First-principles data

According to HSE06, chromium incorporated on the magnesium sublattice in rock-salt MgO (charge +1, spin 3/2, about Oh symmetry, nucleus: Cr with 6 O at 2.02 Å, part of the defect and with the most spin) (remark: transition-metal guests' couplings missed their lab check; the orbital term is left out, and may be large) has an isotropic ⁵³Cr hyperfine coupling constant of 29.9 MHz and an anisotropic hyperfine constant b of ⁵³Cr (A∥ = a + 2b) of 0.00 MHz.
At the PBEsol on HSE06 geometries level, Cr on Zr's site in monoclinic ZrO2 (P21/c) (charge +1, spin 1/2, about C1 symmetry, nucleus: Cr with 6 O at 1.62 to 2.28 Å, part of the defect and with the most spin) (remark: transition-metal guests' couplings missed their lab check; the orbital term is left out, and may be large) shows an isotropic ⁵³Cr hyperfine coupling constant of 26.3 MHz and an anisotropic hyperfine constant b of ⁵³Cr (A∥ = a + 2b) of 25.8 MHz.